Simulation summary

AsIn [F-43m, cubic], under equibiaxial tensile strain in the (111) plane, relaxed along the normal; RPBE; mean in-plane Cauchy stress at a biaxial strain of 24%: 7.26 GPa